First-principles data

V6AuSi [Pm-3, #200], Au_V⁰, 32-atom cell, chemical potentials of the pure elements / DFT (PBEsol) / defect formation energy 0.5 eV
Hf4InGa [P4/mcc, #124], V_In⁰, 24-atom cell, chemical potentials of the pure elements / OFR2 (remark: doubtful: it includes the strain energy of another functional's geometry) / defect formation energy 1.6 eV
CsRbC2 [Pnma, #62], V_Cs⁰, 32-atom cell, chemical potentials of the pure elements / hybrid DFT (HSE06) (remark: doubtful: it includes the strain energy of another functional's geometry) / defect formation energy 3.3 eV
PdZn3 [C2/m, #12], V_Zn⁰ (site 3 of 3), 32-atom supercell, Pd-rich conditions / hybrid DFT (HSE06) (remark: doubtful: it includes the strain energy of another functional's geometry) / defect formation energy 0.2 eV